## Br4Cl2TiTl2 (001) surface in C2/m, 11.7 Å thick layer
PET-MAD-S 1.6 (machine-learned potential) results
specific surface energy: 0.07 J/m²

## Cs2Se (dicesium selenide) in Fdd2, (010)-oriented surface, 9.6 Å thick layer
hybrid DFT (HSE06) results
remark: doubtful: it includes the strain energy of another functional's geometry
specific surface energy: 0.04 J/m²

## Au3BaBi3 (0001) surface in P6_3/m, 4.8 Å thick layer
DFT (r2SCAN) results
remark: doubtful: it includes the strain energy of another functional's geometry
specific surface energy: 0.53 J/m²

## BiPd4Pt4 (100) surface in I4/mmm, 16.9 Å thick layer
BEEF-vdW results
remark: doubtful: it includes the strain energy of another functional's geometry
specific surface energy: 1.56 J/m²

## La4InTe3 in I4/mmm, (100) surface, 12.8 Å film
DFT (r2SCAN) results
specific surface energy: 0.52 J/m²

## TiSi2C3 in P3m1, (11-20) surface, 4.7 Å film
hybrid DFT (HSE06) results
remark: doubtful: it includes the strain energy of another functional's geometry
specific surface energy: 2.59 J/m²

## InIr (010) surface in C2/m, 4.4 Å thick layer
hybrid DFT (HSE06) results
remark: doubtful: it includes the strain energy of another functional's geometry
specific surface energy: 1.29 J/m²

## Mg3Au2Zn4 in C2/m, (010) surface, 6.4 Å film
hybrid DFT (HSE06) results
remark: doubtful: it includes the strain energy of another functional's geometry
specific surface energy: 0.95 J/m²

## Ir2Ni (010) surface in Immm, 12.9 Å thick layer
DFT (r2SCAN) results
specific surface energy: 2.95 J/m²

## Ti2Ru3Ni2Al3 in P4mm, (110) surface, 4.3 Å film
hybrid DFT (HSE06) results
remark: doubtful: it includes the strain energy of another functional's geometry
specific surface energy: 2.37 J/m²

## HfGeTe in P4/nmm, (100) surface, 9.6 Å film
DFT (PBEsol) results
specific surface energy: 1.35 J/m²

## PbMn2O6 in P-31m, (11-20) surface, 9.8 Å film
DFT (LDA) results
remark: not the ground state; doubtful: it includes the strain energy of another functional's geometry
specific surface energy: 0.75 J/m²

## BiPtS (001) surface in P2_13, 12.6 Å thick layer
PET-MAD-S 1.6 (machine-learned potential) results
specific surface energy: 0.48 J/m²

## Co2Sc (10-10) surface in P6_3/mmc, 4.1 Å thick layer
hybrid DFT (HSE06) results
remark: doubtful: it includes the strain energy of another functional's geometry
specific surface energy: 1.39 J/m²

## CaFeGe2Ir (100) surface in I-4m2, 8.1 Å thick layer
SOGGA results
remark: doubtful: it includes the strain energy of another functional's geometry
specific surface energy: 1.66 J/m²

## B4Ti3 (100) surface in Immm, 6.0 Å thick layer
DFT (r2SCAN) results
specific surface energy: 3.61 J/m²